Computed values

Ca3 Mg1 N1 (Pm-3m) by r2SCAN meta-GGA -> electronic density of states near the Fermi level (within about 0.4 eV) 0.630 states/eV per atom
PbZnSbF (P4/nmm) by vdW-DF-C09 -> electronic density of states near the Fermi level (within about 0.4 eV) 0.162 states/eV per atom
Nb2NiPtGe2 (Pmc21), 1 + 1 superlattice by r²SCAN+rVV10 -> electronic density of states near the Fermi level (within about 0.4 eV) 0.577 states/eV per atom
C1 Hf3 N1 Zr3 (P312), 2/2 SL by DFT (PBEsol) -> electronic density of states near the Fermi level (within about 0.4 eV) 0.776 states/eV per atom
FeCo4Pd3 (I4/mmm) by SOGGA -> electronic density of states near the Fermi level (within about 0.4 eV) 1.068 states/eV per atom, spin polarization near EF -63.08 %, maximum atom-resolved spin moment 2.756 μB
Ir3 Nb2 Ru3 (P-6m2), 1/1 SL by DFT (PBEsol) -> electronic density of states near the Fermi level (within about 0.4 eV) 0.990 states/eV per atom, G_VRH 169.0 GPa, Young's modulus E in the Hill approximation 431.1 GPa, ω_max(Γ) of the simulation cell 222.9 cm⁻¹, ν (Hill average) 0.275, longitudinal sound velocity vl (polycrystalline) 5.967 km/s
Br6 Cs2 Mo1 (P-3m1) by SCAN -> electronic density of states near the Fermi level (within about 0.4 eV) 0.299 states/eV per atom, spin polarization near EF 99.79 %, maximum atom-resolved spin moment 1.736 μB
Bi2 Se3 Sn2 Te3 (P-1), 2/2 SL by r²SCAN+rVV10 -> electronic density of states near the Fermi level (within about 0.4 eV) 0.358 states/eV per atom
Nb1 S4 Ta1 (R3m), 2/2 SL by SG4 -> electronic density of states near the Fermi level (within about 0.4 eV) 0.545 states/eV per atom
Al4 Ru6 Ti1 W1 (Pmma), 2/2 SL by r2SCAN meta-GGA -> electronic density of states near the Fermi level (within about 0.4 eV) 0.440 states/eV per atom
Ba1 Co1 La2 (R3m) by DFT (PBEsol) -> electronic density of states near the Fermi level (within about 0.4 eV) 1.040 states/eV per atom
Al2 As2 Ga1 In1 Sb2 (P222), 2/2 SL by HSE06 hybrid DFT -> electronic density of states near the Fermi level (within about 0.4 eV) 0.294 states/eV per atom
Zr3Ti3CN2 (P31m), 1 + 1 superlattice by WC -> electronic density of states near the Fermi level (within about 0.4 eV) 0.846 states/eV per atom, spin polarization near EF -1.20 %, maximum atom-resolved spin moment 0.061 μB
Pt1 S1 Te1 (P3m1) by r²SCAN+D3(BJ) -> electronic density of states near the Fermi level (within about 0.4 eV) 0.271 states/eV per atom
Ni1 Ru1 (P4/nmm) by mBEEF -> electronic density of states near the Fermi level (within about 0.4 eV) 1.282 states/eV per atom
In1 Sn1 (P4/mmm), 1/1 SL by HSE12s -> electronic density of states near the Fermi level (within about 0.4 eV) 0.440 states/eV per atom